DFT results

Calculations on W3Nb (P2/m) with PET-OMAD-S (machine-learned potential) yield an E_f of -0.03 eV atom⁻¹.
Calculations on ordered NbAs0.25P0.75 (C2) (+0.8% (001) biaxial strain) with GGA-PBEsol yield an electronic density of states near the Fermi level (within about 0.2 eV) of 0.124 states/eV per atom, a strain energy per atom of 2.593 meV per atom and an average of the two in-plane principal stresses (tension taken as positive) of 3.462 GPa.
With rev-vdW-DF2, we obtain for Ge2Si3C3Sn2 (P3m1) (+1.5% biaxial strain in the (0001) plane) a unit cell dimension a of 3.335 Å, a lattice parameter c of 17.75 Å, a calculated density of 4.887 g cm⁻³, a nearest-neighbor distance averaged over all atoms of 2.092 Å, a minimum first-shell distance around Ge of 2.324 Å and a maximum distance from Ge to its first-shell neighbors of 2.733 Å.
Calculations on ordered Ga0.625Al0.375N (Cm) (ordered Cm structure with 50% unlike-atom pairs) with GGA-PBEsol yield a computed min. direct gap of 2.627 eV.